DFT results

Compound; Space group; Functional; Result
L12 Cu3Pt; -; PBEsol; "density of states within about 0.4 eV of the Fermi energy 0.486 states/eV per atom; highest Γ-point phonon frequency of the simulation cell 254.9 cm⁻¹"
La3Y3Zn3Al2Ga; Imm2; AM05; density of states within about 0.4 eV of the Fermi energy 0.785 states/eV per atom